## monoclinic zirconium(IV) oxide [P21/c, No. 14], pair made of N replacing O and N replacing O, charge +1, spin 1/2, on the O site with 3 Zr at a mean 2.09 Å and the O site with 3 Zr at a mean 2.09 Å, about C1 symmetry, nucleus: Zr with 5 O at 2.10 to 2.19 Å and 2 N at 2.11 to 2.21 Å, 2.11 Å from the atom with the most spin
HSE06 hybrid DFT results
remark: the isotropic part is numerically unsure by about 3 MHz; the isotropic part lacks core polarization
principal ⁹¹Zr hyperfine value (smallest in size): 1.84 MHz
principal ⁹¹Zr hyperfine value (middle in size): 6.55 MHz
principal ⁹¹Zr hyperfine value (largest in size): 6.79 MHz

## HfZrO4 [Pc], Y on Zr's site, polar orthorhombic phase, Hf and Zr in alternate (001) planes, charge 0, spin 1/2, about C1 symmetry, nucleus: Zr with 7 O at 1.98 to 2.27 Å, 3.12 Å from the atom with the most spin
HSE06 hybrid DFT results
remark: a lower, rearranged state exists; the isotropic part is numerically unsure by about 3 MHz; the isotropic part lacks core polarization
principal ⁹¹Zr hyperfine value (smallest in size): 2.52 MHz
principal ⁹¹Zr hyperfine value (middle in size): 3.21 MHz
principal ⁹¹Zr hyperfine value (largest in size): 3.43 MHz